When CaW$_{2}$O$_{6}$ (#12) (temperature: 300 K) is calculated with r2SCAN+U, the median free path (heat carriers) is 25 nm, the median speed (heat carriers) is 2.4 km/s and the median lifetime (heat carriers) is 10 ps.
When LaAgOSe (#129) (temperature: 300 K) is calculated with r2SCAN, the lattice thermal conductivity (a) is 2.4 W/(m K), the lattice thermal conductivity (b) is 2.4 W/(m K) and the lattice thermal conductivity (c) is 0.63 W/(m K).
When electrons in the conduction band of NaAl(CO$_{3}$)(OH)$_{2}$ (#74) is calculated with HSE06 + spin-orbit coupling, the Seebeck coefficient at 600 K (doping 1e+18 per cm³) is -514 μV/K, the Seebeck coefficient at 600 K (doping 1e+19 per cm³) is -318 μV/K, the Seebeck coefficient at 600 K (doping 1e+20 per cm³) is -144 μV/K and the Seebeck coefficient at 600 K (doping 1e+21 per cm³) is -54 μV/K.
When CuSeO3·2H2O (P212121) is calculated with r2SCAN and HSE06, the largest shear thickness coupling k2 is 1.2 %, the largest clamped film e31f is 0.24 C/m² and the largest harvesting figure is 1.0 GPa.
We ran HSE06 + spin-orbit coupling on electrons in the conduction band of PdP$_{2}$O$_{6}$ (#53) (remark: The electrons are so heavy that they may hop rather than move in bands, which the calculation assumes) and found that its highest power factor over relaxation time (300 K) is 10 ×10¹⁰ W/(m K² s), its highest power factor over relaxation time (600 K) is 13 ×10¹⁰ W/(m K² s) and its highest power factor over relaxation time (900 K) is 11 ×10¹⁰ W/(m K² s).
When keatite SiO$_{2}$ is calculated with r2SCAN, the largest Pockels coefficient is 0.15 pm/V, the largest n3r is 0.51 pm/V and the largest n3r over the permittivity along the field is 0.11 pm/V.
When LaZnSbO (#129) is calculated with r2SCAN (remark: without LO-TO splitting), the highest zone-center phonon is 390 cm-1.
When Cs$_{2}$LiAsO$_{4}$ (#36) is calculated with r2SCAN, the elastic constant (C11) is 83.7 GPa, the elastic constant (C12) is 19.4 GPa, the elastic constant (C13) is 15.6 GPa, the elastic constant (C22) is 46.1 GPa, the elastic constant (C23) is 21.8 GPa and the elastic constant (C33) is 64.9 GPa.